Simulation summary

[r2SCAN with HSE06 band edges] zinc-blende ZnS, carbon incorporated on the sulfur sublattice (remark: the host's gap may be too narrow): transition level above valence band (+3/+2) = 0.32 eV, transition level below conduction band (+3/+2) = 3.05 eV, transition level above valence band (-1/-2) = 2.01 eV, transition level below conduction band (-1/-2) = 1.37 eV
[DFT-r2SCAN] beta-gallium oxide [#12], carbon incorporated on the oxygen sublattice next to an oxygen-site vacancy, 3-fold Ga-coordinated O site (mean distance 1.91 Å) and 4-fold Ga-coordinated O site (mean distance 2.01 Å), total magnetic moment 1 μB for q = +1 and 0 μB for q = 0, metastable configuration for q = +1 (remark: one charge is never the lowest (negative U); this method missed its lab check): transition level above valence band (+1/0) = 1.61 eV, transition level below conduction band (+1/0) = 1.41 eV
[r2SCAN with HSE06 band edges] ordered Ga0.125Al0.875N [#8], iridium incorporated on the gallium sublattice, ordered alloy (remark: spin-orbit coupling matters here, and is left out; less sure for a partly filled d or f shell; the host's gap may be too narrow): transition level above valence band (-1/-2) = 4.27 eV, transition level below conduction band (-1/-2) = 0.96 eV
[DFT-HSE06] β-silicon nitride, carbon incorporated on the nitrogen sublattice next to carbon incorporated on the nitrogen sublattice, lowest-energy configuration for each charge state (remark: the pair may not be bound; its two charges lie on unlike sites or axes; not checked against measurements): transition level above valence band (0/-2) = 3.39 eV, pressure coefficient of the transition level's height above the valence band (0/-2) = 11 meV/GPa, pressure coefficient of the transition level's depth below the conduction band (0/-2) = 3 meV/GPa
[DFT-r2SCAN] w-aluminum nitride, iridium incorporated on the aluminum sublattice, spin magnetic moments of 1 and 2 μB in charge states +1 and 0, respectively (remark: this method missed its lab check): transition level above valence band (+1/0) = 1.84 eV, transition level below conduction band (+1/0) = 3.06 eV
[G0W0@r2SCAN + r2SCAN relaxation energies] tetragonal lead titanate, palladium incorporated on the titanium sublattice (remark: less sure for a partly filled d or f shell; the host's gap is unsure; not converged with the cell's size; not checked against measurements): transition level above valence band (0/-1) = 1.32 eV, transition level above valence band (-1/-2) = 1.55 eV
[r2SCAN with HSE06 band edges] ordered In0.25Al0.75As [#215], silicon incorporated on the indium sublattice, ordered alloy (remark: a charge may not be stable; this method missed its lab check): transition level above valence band (+1/-1) = 2.05 eV, transition level below conduction band (+1/-1) = 0.10 eV
[DD-r2SCAN] monoclinic hafnium oxide, tin incorporated on the hafnium sublattice next to yttrium incorporated on the hafnium sublattice, lowest-energy configuration for each charge state (remark: not checked against measurements): transition level above valence band (0/-1) = 1.09 eV, pressure coefficient of the transition level's height above the valence band (0/-1) = -4 meV/GPa, pressure coefficient of the transition level's depth below the conduction band (0/-1) = 12 meV/GPa
[HISS] rutile (titanium dioxide), gallium incorporated on the titanium sublattice, spin magnetic moments of 2 and 1 μB in charge states +1 and 0, respectively (remark: depends on the cell's size; the host itself traps this carrier about as well; this method missed its lab check): transition level above valence band (+1/0) = 0.81 eV, transition level below conduction band (+1/0) = 3.34 eV
[DFT-r2SCAN] monoclinic ZrO2 [P21/c], Fe on Zr's site, net spin 5 μB at charge -1 and 4 μB at charge -2 (remark: this method missed its lab check): transition level above valence band (-1/-2) = 3.05 eV, transition level below conduction band (-1/-2) = 1.10 eV
[DFT-r2SCAN] 4H-silicon carbide, phosphorus incorporated on the carbon sublattice next to a carbon-site vacancy, h and k C sites, moment 1 μB for q = +2 and 0 μB for q = +1, metastable structure for q = +2 (remark: this method missed its lab check): transition level above valence band (+2/+1) = 0.67 eV, transition level below conduction band (+2/+1) = 1.93 eV
[r2SCAN with HSE06 band edges] hafnon (hafnium silicate), iron incorporated on the silicon sublattice (remark: less sure for a partly filled d or f shell; a charge may not be stable; an unsure finite-size correction; the carriers may be the host's own; the host's gap may be too narrow; this method missed its lab check): transition level above valence band (-2/-3) = 7.18 eV, transition level below conduction band (-2/-3) = 0.06 eV
[DD-r2SCAN] corundum (alumina), tungsten at an interstitial site, spin magnetic moments of 1 and 0 μB in charge states -1 and -2, respectively (remark: one charge is never the lowest (negative U)): transition level above valence band (-1/-2) = 8.08 eV, transition level below conduction band (-1/-2) = 2.07 eV
[DD-r2SCAN] sinoite (disilicon dinitride oxide), nickel incorporated on the silicon sublattice, spin magnetic moments of 5 and 4 μB in charge states +1 and 0, respectively (remark: the spin is unsure): transition level above valence band (+1/0) = 1.32 eV, transition level below conduction band (+1/0) = 6.73 eV
[DD-RSH-CAM] HfZrO4 [Cmmm], Cd on Hf's site: transition level above valence band (+2/+1) = 1.23 eV, transition level below conduction band (+2/+1) = 5.29 eV, transition level above valence band (+1/-1) = 1.48 eV, transition level below conduction band (+1/-1) = 5.05 eV, transition level above valence band (-1/-2) = 1.68 eV, transition level below conduction band (-1/-2) = 4.84 eV
[DFT-r2SCAN] cubic yttrium oxide, iron incorporated on the yttrium sublattice, Y site with O coordination number 6 and average bond distance 2.28 Å, supercell moment 5 μB for charge 0, 4 μB for charge -1 (remark: this method missed its lab check): transition level above valence band (0/-1) = 2.94 eV, transition level below conduction band (0/-1) = 1.73 eV
[r2SCAN with HSE06 band edges] fluorite calcium fluoride, rhenium incorporated on the calcium sublattice (remark: spin-orbit coupling matters here, and is left out; less sure for a partly filled d or f shell; the host's gap may be too narrow): transition level above valence band (+2/+1) = 4.42 eV, transition level below conduction band (+2/+1) = 5.03 eV, transition level above valence band (+1/0) = 6.78 eV, transition level below conduction band (+1/0) = 2.67 eV, transition level above valence band (0/-1) = 7.20 eV, transition level below conduction band (0/-1) = 2.24 eV
[DFT-HSE06] zinc-blende cadmium telluride, tantalum incorporated on the cadmium sublattice (remark: spin-orbit coupling matters here, and is left out; less sure for a partly filled d or f shell): transition level above valence band (+2/+1) = 0.41 eV, transition level below conduction band (+2/+1) = 1.17 eV
[r2SCAN+rVV10+SOC] As on Se's site in free-standing monolayer 1T-SnSe2 (remark: the same atoms are lower as another defect; one charge is never the lowest in HSE06 (negative U); such values missed their lab check): transition level above valence band (+1/0) = 0.62 eV, transition level below conduction band (+1/0) = 0.46 eV, transition level relative to the vacuum level (+1/0) = -5.68 eV
[DFT-HSE06] stibnite antimony trisulfide, chlorine incorporated on the sulfur sublattice, substitutional on Wyckoff letter c (multiplicity 4), antimony coordination number 3, mean neighbour distance 2.75 Å (remark: this method missed its lab check): transition level above valence band (+1/-1) = 1.46 eV, transition level below conduction band (+1/-1) = 0.37 eV
[r2SCAN+rVV10 on r2SCAN geometries] extra W atom in hydrogenated amorphous silicon carbide (SiC:H) with 42% H, ensemble mean over amorphous models, lowest-energy site in each (remark: not checked against measurements; the glass is a bond-switching model; charge or spin leaves the guest in some cells; inside a band): transition level above valence band (+3/+2) = -0.94 eV
[DFT-HSE06] ordered Mg0.125Zn0.875Se [#216], platinum incorporated on the magnesium sublattice, ordered alloy (remark: spin-orbit coupling matters here, and is left out; less sure for a partly filled d or f shell; a charge may not be stable; the host's gap may be too narrow): transition level above valence band (-1/-2) = 2.49 eV, transition level below conduction band (-1/-2) = 0.00 eV
[rev-vdW-DF2] Si_W–V_Se complex in free-standing monolayer 2H-WSe2 (remark: such values missed their lab check): transition level above valence band (-1/-2) = 2.02 eV, transition level below conduction band (-1/-2) = -0.42 eV, transition level relative to the vacuum level (-1/-2) = -3.29 eV
[DFT-HSE06] orthorhombic antimony selenide, tungsten incorporated on the antimony sublattice, substitutional on Wyckoff letter c (multiplicity 4), selenium coordination number 5, mean neighbour distance 2.84 Å (remark: spin-orbit coupling matters here, and is left out; less sure for a partly filled d or f shell; a charge may not be stable): transition level above valence band (-1/-2) = 1.28 eV, transition level below conduction band (-1/-2) = 0.16 eV
[DFT-HSE06] YAG (Y3Al5O12) [Ia-3d], Ce on Al's site, on the 16a site with 6 O neighbours at a mean 1.92 Å (remark: less sure for a partly filled d or f shell; a charge may not be stable; the carriers may be the host's own; the host's gap may be too narrow; not checked against measurements): transition level above valence band (0/-1) = 6.18 eV, transition level below conduction band (0/-1) = 0.10 eV
[DD-RSH-CAM] ferroelectric lithium niobate [#161], bromine incorporated on the oxygen sublattice (remark: a lower state may be missing; this method missed its lab check): transition level above valence band (+5/+1) = 2.46 eV, transition level below conduction band (+5/+1) = 3.73 eV, transition level above valence band (+1/0) = 5.16 eV, transition level below conduction band (+1/0) = 1.03 eV, transition level above valence band (0/-1) = 5.58 eV, transition level below conduction band (0/-1) = 0.61 eV
[G0W0@r2SCAN + r2SCAN relaxation energies] tungsten trioxide (WO3) [#14], platinum at an interstitial site (remark: a lower state may be missing; spin-orbit coupling matters here, and is left out; less sure for a partly filled d or f shell; an unsure finite-size correction; the carriers may be the host's own; a charge may not be stable; the host's gap is unsure; not converged with the cell's size; not checked against measurements): transition level above valence band (+5/+4) = 0.03 eV
[r2SCAN+rVV10 with HSE06 band edges] 3R-molybdenum disulfide [#160], boron at an interstitial site (remark: a lower state may be missing; a charge may not be stable): transition level above valence band (-1/-2) = 1.27 eV, transition level below conduction band (-1/-2) = 0.16 eV
[DD-RSH-CAM] orthorhombic germanium selenide, phosphorus incorporated on the selenium sublattice (remark: may be too deep; this method missed its lab check): transition level above valence band (0/-1) = 0.09 eV
[G0W0@r2SCAN + r2SCAN relaxation energies] c-boron arsenide, strontium incorporated on the boron sublattice (remark: not converged with the cell's size; not checked against measurements): transition level above valence band (+1/0) = 0.52 eV, transition level above valence band (0/-1) = 1.10 eV
[DD-RSH-CAM] orthorhombic molybdenum trioxide, gold incorporated on the molybdenum sublattice (remark: spin-orbit coupling matters here, and is left out; less sure for a partly filled d or f shell): transition level above valence band (+1/0) = 1.90 eV, transition level below conduction band (+1/0) = 2.75 eV, transition level above valence band (0/-3) = 3.40 eV, transition level below conduction band (0/-3) = 1.26 eV
[DD-RSH-CAM] ceria (CeO2) [#225], rhodium incorporated on the cerium sublattice (remark: less sure for a partly filled d or f shell; r2SCAN misplaces the host's 4f levels): transition level above valence band (+4/-1) = 2.06 eV, transition level below conduction band (+4/-1) = 3.08 eV, transition level above valence band (-1/-2) = 2.61 eV, transition level below conduction band (-1/-2) = 2.53 eV, transition level above valence band (-2/-3) = 3.51 eV, transition level below conduction band (-2/-3) = 1.63 eV